First-principles data

GFN1-xTB (tight binding) predicts that B₂PN in P4̄m2, No. 115 has a lowest optical phonon at the zone centre (negative if imaginary) of 387.7 cm⁻¹.
SG4 predicts that CuCdMg₂S₄ in R3m, No. 160 has a density of states within about 0.2 eV of the Fermi level of 0.549 states/eV per atom.
DFT-PBEsol predicts that BaSiS₃ in C2/m, No. 12 (remark: without LO-TO splitting) has a top optical phonon of 580 cm⁻¹.
PET-OMat-S (machine-learned potential) predicts that Sn₂Cu in Fm3̄m, No. 225 (remark: without LO-TO splitting) has a top optical phonon of 123 cm⁻¹.
DFT-HSE06 gives IrCo₃Ba₂As₄ in C222, No. 21 (remark: doubtful) an energy of formation of -0.70 eV per atom.
DFT-r2SCAN predicts that Al₂MgGeN₄ in I4̄2m, No. 121 has an energy of formation of -1.20 eV per atom.
DFT-HSE06 gives LiTiPdIn in F-43m a calculated smallest direct gap of 1.381 eV.
DFT-HSE06 predicts that VY₂AsO₈ in I4̄m2, No. 119 has a calculated band gap of 5.02 eV.
DFT-r2SCAN gives AlAgTa in Imma, No. 74 (remark: without LO-TO splitting) a top optical phonon of 475 cm⁻¹.
rVV10 predicts that Ca₂Ge₄AsP₃ in Pm, No. 6 (shear strain of +6.75% between the [010] and [001] directions) has a lowest optical phonon at the zone centre (negative if imaginary) of 60.09 cm⁻¹.
DFT-r2SCAN predicts that OsNaCsO₄ in I4̄, No. 82 (under biaxial strain of -1.5% in the (100) plane, other dimensions fixed) has a lowest optical phonon at the zone centre (negative if imaginary) of 73.64 cm⁻¹, a mean electronic relative permittivity of 2.499 and a long-wavelength refractive index (mean over directions) of 1.581.
DFT-r2SCAN gives TaNbW10 in P-1 an energy of formation of -0.06 eV per atom.
DFT-HSE06 predicts that BiGd₂O₂ in I4/mmm, No. 139 (under biaxial strain of +2% in the (001) plane, other dimensions fixed) has a density of states within about 0.2 eV of the Fermi level of 0.112 states/eV per atom, a spin polarisation near the Fermi level of -1.71 %, a largest spin moment on one atom of 6.939 μB, an energy relative to the unstrained cell of 10.10 meV/atom and a mean in-plane stress, positive in tension of 3.692 GPa.
mBEEF predicts that PdIrSi₂ in Pmn2₁, No. 31 has a density of states within about 0.2 eV of the Fermi level of 0.169 states/eV per atom.
DFT-PBEsol predicts that Pd₂Co₃La in Cmmm, No. 65 (ε_[010] = -2%, uniaxial) (remark: without LO-TO splitting) has a top optical phonon of 301 cm⁻¹.
SevenNet-0 (machine-learned potential) predicts that AuNaBaF₆ in C2, No. 5 has a volume of 18.8 Å³ per atom.
r2SCAN+SOC predicts that AuPdSrSi₂ in I4̄m2, No. 119 (ε_[110] = +2.4%, uniaxial) has a density of states within about 0.2 eV of the Fermi level of 0.408 states/eV per atom, an energy relative to the unstrained cell of 2.697 meV/atom and a uniaxial stress, positive in tension of 1.883 GPa.
DFT-HSE06 predicts that PdHf₃ in P4/mmm, No. 123 has a density of states within about 0.2 eV of the Fermi level of 0.831 states/eV per atom and a mean Fermi velocity of 3.389 10⁵ m/s.
r2SCAN+D3(BJ)-ATM gives CdLi₂I₄ in P4̄2m, No. 111 ((001) plane strained biaxially by +2.4%) an energy relative to the unstrained cell of 1.282 meV/atom and a mean in-plane stress, positive in tension of 0.224 GPa.
DFT-PBEsol predicts that gamma-Ge3N4 in Fd-3m (+2% uniaxial strain along [001]) has a lowest optical phonon at the zone centre (negative if imaginary) of 142.3 cm⁻¹.
SevenNet-l3i5 (machine-learned potential) gives SnGaNa in P6₃/mmc, No. 194 (remark: doubtful: it relaxed to a cell whose proportions differ from the given one's by over 8%; without LO-TO splitting) a top optical phonon of 187 cm⁻¹.
HSEsol predicts that VSb₂ in I4/mcm, No. 140 (in the unit cell of FeSb₂) has a lowest optical phonon at the zone centre (negative if imaginary) of 107.1 cm⁻¹.
DFT-HSE06 gives Zn₂Cd₂MgS₅ in Imm2, No. 44 an energy of formation of -1.00 eV per atom.
r2SCAN+SOC predicts that ZrVB4 in Immm (on the lattice of TaVB4) has a calculated band gap of 0.00 eV.